Calculated properties

We ran MACE-MPA-0 (machine-learned potential) on Pb replacing P (site 3 of 3) in monoclinic TaNb₃P₄ [No. 5] (1 in 16) and found that its substitution energy is 4.19 eV.
When a neutral missing Ge atom in tetragonal WGeSi [No. 107] (27-atom cell, from the pure elements) is calculated with DFT (PBEsol), the ΔE_f is 2.12 eV.
We ran DFT-LDA on rhombohedral GeSb₂STe₃ [No. 160] and found that its minimum optical phonon frequency ω_min at the Γ point (imaginary modes negative) is 41.21 cm⁻¹.
When the (110) surface of zinc-blende CuCl [F-43m] (9.6 Å film) is calculated with PET-MAD-S 1.6 (machine-learned potential) (remark: doubtful: the cells may differ in a second way, such as a distortion that only some of them made, so their differences needn't come from the stated change), the γ_surf is 0.06 J/m2.
We ran DFT (PBEsol) on a neutral Zr vacancy in Hf9Zr [P-6m2] (40-atom cell) and found that its density of electronic states g(E) within roughly 0.4 eV on either side of the Fermi level is 0.929 states/eV per atom.
When the (100) surface of In3Al2P5 [I-4m2] (6.1 Å film) is calculated with DFT (PBEsol), the CBM depth below vacuum is 4.93 eV.
When YCl [R-3m] is calculated with r2SCAN+rVV10, the E_f is -1.75 eV/atom.
When a (001) slab of rock-salt magnesium selenide (16.3 Å film) is calculated with DFT (PBE), the CBM depth below vacuum is 3.35 eV.